Computed values

Task: estimate the transition-state theory on optB88-vdW//r2SCAN+rVV10 result for isopropoxodimethylaluminium adsorbed on amorphous Si3N4 with 4.3 NH2 and 4.3 NH per nm² (1.16 nm² cell, gas at 10 Pa) (remark: not checked against measurements; one patch of a glass that a learned potential made; the slab has a lower form).
Answer: log10(equilibrium coverage) of the molecularly adsorbed species at 250 °C, as a fraction of sites and with reactions neglected 0.0

Task: estimate the transition-state theory on r2SCAN+rVV10 result for dichlorobis(cyclopentadienyl)hafnium adsorbed on a full inhibitor layer of acetic acid (bound by AcOH + OH* → C2H3O2* + H2O; 6.7 per nm²) on a-HfO2 (6.7 OH/nm²) (supercell area 1.19 nm², p_gas = 10 Pa) (remark: not checked against measurements; one patch of a glass that a learned potential made; with estimated vibrations).
Answer: log10(equilibrium coverage) of the molecularly adsorbed species at 250 °C, as a fraction of sites and with reactions neglected -5.8

Q: What does transition-state theory on r2SCAN+rVV10 give for MoCl5 adsorbed on a full inhibitor layer of methanesulfonic acid (bound by MeSO3H → CH3SO3* + ½ H2; 5.9 per nm²), less one molecule per cell, on bare Mo(110) (1.54 nm² cell, gas at 10 Pa) (remark: not checked against measurements; each molecule is taken to wait as the bound ion; the adsorbed precursor is ionized, so this holds only at about one per cell; the reference layer relaxed to a lower form; with estimated vibrations)?
A: The log10(equilibrium coverage) of the molecularly adsorbed species at 400 °C, as a fraction of sites and with reactions neglected is 0.0.

Q: What does transition-state theory on r2SCAN+rVV10 give for (cyclopentadienyl)tris(dimethylamido)hafnium adsorbed on a full inhibitor layer of hexanethiol (bound by HexSH → C6H13S* + ½ H2; 6.1 per nm²), less one molecule per cell, on bare tungsten(110) (supercell area 1.48 nm², p_gas = 10 Pa) (remark: not checked against measurements; the reference layer relaxed to a lower form; with estimated vibrations)?
A: The log10(equilibrium coverage) of the molecularly adsorbed species at 250 °C, as a fraction of sites and with reactions neglected is -8.7.

Q: What does transition-state theory on rev-vdW-DF2//r2SCAN+rVV10 give for tricarbonyl(2,3-dimethylbutadiene)ruthenium adsorbed on a full inhibitor layer of butanal (bound by butanal → C4H7O* + ½ H2; 3.8 per nm²), less one molecule per cell, on bare ruthenium(0001) (supercell area 1.57 nm², p_gas = 10 Pa) (remark: not checked against measurements; it binds more strongly between the inhibitors; with estimated vibrations)?
A: The log10(equilibrium coverage) of the molecularly adsorbed species at 250 °C, as a fraction of sites and with reactions neglected is -9.2.

Q: What does transition-state theory on r2SCAN+rVV10 give for MoO2Cl2 adsorbed on a full inhibitor layer of 1,2,4-triazole (bound by triazole → C2H2N3* + ½ H2; 5.6 per nm²) on bare TiN(100) (1.78 nm² cell, gas at 10 Pa) (remark: not checked against measurements; with estimated vibrations)?
A: The log10(equilibrium coverage) of the molecularly adsorbed species at 400 °C, as a fraction of sites and with reactions neglected is -8.1.

Q: What does transition-state theory on optB88-vdW//r2SCAN+rVV10 give for isopropoxodimethylaluminium adsorbed on a full inhibitor layer of acetic acid (bound by AcOH + OH* → C2H3O2* + H2O; 3.4 per nm²) on amorphous SiO2 with 4.1 OH per nm² (1.45 nm² cell, gas at 10 Pa) (remark: not checked against measurements; one patch of a glass that a learned potential made; the slab has a lower form; with estimated vibrations)?
A: The log10(equilibrium coverage) of the molecularly adsorbed species at 250 °C, as a fraction of sites and with reactions neglected is -2.3.

Task: estimate the transition-state theory on r2SCAN+rVV10 result for MoO2Cl2 adsorbed on a full inhibitor layer of butylamine (bound by BuNH2 + OH* → C4H10N* + H2O; 3.6 per nm²) on a-Al2O3 (7.2 OH/nm²) (supercell area 1.11 nm², p_gas = 10 Pa) (remark: not checked against measurements; one patch of a glass that a learned potential made; the slab has a lower form; with estimated vibrations).
Answer: log10(equilibrium coverage) of the molecularly adsorbed species at 400 °C, as a fraction of sites and with reactions neglected -6.4

Task: estimate the transition-state theory on r2SCAN+rVV10 result for bis(ethylcyclopentadienyl)ruthenium adsorbed on a full inhibitor layer of ethanol (bound by EtOH → C2H5O* + ½ H2; 4.7 per nm²), less one molecule per cell, on bare copper(111) (supercell area 1.48 nm², p_gas = 10 Pa) (remark: not checked against measurements; with estimated vibrations).
Answer: log10(equilibrium coverage) of the molecularly adsorbed species at 250 °C, as a fraction of sites and with reactions neglected -7.8